Q: What does PBEsol give for Ti-site Nb (site 3 of 3) in Na2Ti3O7-type Li2Ti3O7 (1 in 12)?
A: The substitution energy E_sub is 1.94 eV.

Q: What does HISS give for Ir2In3 (P-3m1, No. 164)?
A: The near-Fermi-level density of states (DOS, window half-width ≈ 0.2 eV) is 0.485 states/eV per atom.

Q: What does PET-MAD-S 1.6 (machine-learned potential) give for a neutral vacancy on the vanadium sublattice (site 2 of 4) in Hf3V8Mo (Cm, No. 8) (36-atom cell, from the pure elements)?
A: The defect formation enthalpy ΔH_f is 2.34 eV.

Task: estimate the MACE-MPA-0 (machine-learned potential) result for ordered NiGa0.8Al0.2 (P4/mmm, No. 123).
Answer: cell volume per atom 12.3 A^3/atom

Q: What does optB88-vdW give for Al-site B (site 1 of 4) in Ga4Al4N7As (Cm, No. 8) (1 in 8)?
A: The near-Fermi-level density of states (DOS, window half-width ≈ 0.4 eV) is 0.038 states/eV per atom.

Task: estimate the HISS result for V2W5 (C2/m, No. 12).
Answer: near-Fermi-level density of states (DOS, window half-width ≈ 0.2 eV) 0.349 states/eV per atom

Task: estimate the vdW-DF3-opt1 result for the (110) surface plane of ordered In0.5Al0.5Bi (I-42d, No. 122) (4.6 Å film).
Answer: calculated direct band gap 1.110 eV

Task: estimate the vdW-DF2 result for a freestanding sheet of ordered GaSe0.5S0.5 (Imm2, No. 44) (2 layers).
Answer: electron effective mass m* 0.18 m₀